Computed values

At the DFT (PBEsol) level, BaGe2As2 in P42mc (+4.5% shear strain between [001] and [100]) shows a strain energy per atom of 5.133 meV atom⁻¹ and a stress in shear of 1.384 GPa.
At the DFT (r2SCAN) level, the Pt-Pb compound Pt₇Pb in Fm-3m (biaxial ε∥ = +2%, (110) plane) shows a strain energy per atom of 9.596 meV atom⁻¹ and a mean in-plane stress (negative in compression) of 5.167 GPa.
According to PET-OMat-S (machine-learned potential), orthorhombic TiBaO₃ (shear strain of +4.5% between the [010] and [100] directions) has a strain energy per atom of 9.095 meV atom⁻¹ and a stress in shear of 4.797 GPa.
According to EAM (force field), B2 MoW (biaxial ε∥ = -1%, (001) plane) has a strain energy per atom of 5.324 meV atom⁻¹ and a mean in-plane stress (negative in compression) of -5.377 GPa.